First-principles data

formula & functional & result \\
\hline
CuGaS$_{2}$(110)/CaMg$_{2}$As$_{2}$(0001) heterostructure & r2SCAN+rVV10 with HSE06 band edges & valence band offset (CuGaS$_{2}$ relative to CaMg$_{2}$As$_{2}$) -0.229 eV; conduction band offset (CuGaS$_{2}$ relative to CaMg$_{2}$As$_{2}$) 0.112 eV \\
ZrSe$_{3}$(001)/Si$_{2}$N$_{2}$O(110) heterostructure & r2SCAN+rVV10 with HSE06 band edges & valence band offset (ZrSe$_{3}$ relative to Si$_{2}$N$_{2}$O) 1.43 eV; conduction band offset (ZrSe$_{3}$ relative to Si$_{2}$N$_{2}$O) -4.27 eV \\
K$_{2}$S(110)/PbS(110) heterostructure & r2SCAN+rVV10 with HSE06 band edges & valence band offset (K$_{2}$S relative to PbS) -1.47 eV; conduction band offset (K$_{2}$S relative to PbS) 1.44 eV \\
Fm-3m Xe(100) on P42/mnm SnO2(100) & r2SCAN+rVV10 with HSE06 band edges & valence band offset (Xe relative to SnO$_{2}$) 1.11 eV; conduction band offset (Xe relative to SnO$_{2}$) 5.22 eV \\